Simulation summary

Formula	Symmetry	Case	Theory	Remark	Result
SrLaMgRuO₆	#7	-	r2SCAN	-	E_form -2.7 eV per atom
Pt₃S₂ (011̄2)	#155	-	r2SCAN	-	E_surf 0.2 J/m²
orthorhombic zinc tin nitride	#33	temperature: 300	Boltzmann equation in PET-MAD, on a structure that the potential relaxed and DFT didn't	-	direction-averaged lattice thermal conductivity at room temperature from the phonon BTE with a machine-learning interatomic potential 48.05 W/mK; lattice thermal conductivity along the most conductive direction at room temperature from the Boltzmann transport equation with a machine-learned potential 51.43 W/mK; lattice thermal conductivity along the least conductive direction at room temperature (BTE, machine-learned potential) 44.05 W/mK; κph anisotropy ratio (max/min, 300 K, MLFF + BTE) 1.17; average lattice thermal conductivity without isotope scattering at room temperature from the Boltzmann transport equation with a machine-learned interatomic potential 55.48 W/mK; mean ratio of phonon linewidth to phonon frequency at room temperature from the Boltzmann equation with MLIP force constants 0.45 %
Tl3RhF6	Fm-3m	-	r²SCAN+rVV10	-	E_form -1.9 eV per atom
Rb₂CdSnS₄	#121	-	HSEsol	-	calculated VBM–CBM gap 3.2 eV
calcium tantalum oxynitride (CaTaO₂N)	#26	-	r2SCAN	-	E_form -2.7 eV per atom
Ba₆Ni₅O₁₅	#155	-	r²SCAN with the gap of HSE06, with independent particles	-	thin-film extinction coefficient (k) at λ = 193 nm 1.11; thin-film refractive index (n) at λ = 193 nm 2.10; absorber thickness for OD = 3 at λ = 193 nm 95 nm
AgTe₃ (2 2 1)	#229	-	r2SCAN	-	E_surf 0.2 J/m²
Sr₂BiTaO₆	#12	-	r2SCAN	-	E_form -2.8 eV per atom
LaHfSbO₆	#149	-	r2SCAN	-	bulk modulus K 139 GPa
YAlSe₃	#62	-	HSE06	-	calculated smallest valence-to-conduction band separation at the same k-point 1.48 eV; calculated band gap in the presence of spin-orbit coupling 1.30 eV
Sc₄BSe₃ (011̄8)	#166	-	r2SCAN	-	E_surf 0.7 J/m²
cubic BaNbO₃	-	-	r2SCAN	-	G 100 GPa; Young's modulus 253 GPa
Rh₃S₈	#148	-	linear response in r²SCAN	-	electron-phonon coupling constant λ 0.39
MgHg₂Cd₂Te₅ (112̄6)	#160	-	r²SCAN+rVV10	perhaps lowered by a distortion	E_surf 0.4 J/m²
Th4B2C5	C2/m	-	r2SCAN	-	vF (rms) 3.11 10⁵ m/s; plasma frequency ωp along a 1.47 eV; plasma frequency ωp along b 1.80 eV; plasma frequency along the c axis 1.38 eV